Computed values

[RPBE on r²SCAN+rVV10 geometries] Ru/o-Hf0.5Zr0.5O2/Ru stack in short circuit ((111)-oriented Pca2_1 film, (0001)-oriented metal), 6 cation layers, ordered alloy, hcp Ru strained to match the film, abrupt interfaces, single domain, P referenced to cubic fluorite, 1/2 extra O per outermost cation at the top interface, P pointing toward that interface (remark: not checked against measurements): top-contact Schottky barrier for electrons minus that of the stoichiometric contact = 0.38 eV
[r²SCAN+rVV10] W/o-Hf0.5Zr0.5O2/W stack in short circuit ((001)-oriented Pca2_1 film, (110)-oriented metal), 8 cation planes thick, ordered alloy, bcc W strained to fit the film, abrupt single-domain model, polarization counted from cubic fluorite, with Nb in place of all the outermost cations and 1/2 O added for each outermost cation at its top interface, polarized away from the top interface (remark: not checked against measurements): top-contact Schottky barrier for electrons minus that of the stoichiometric contact = 0.08 eV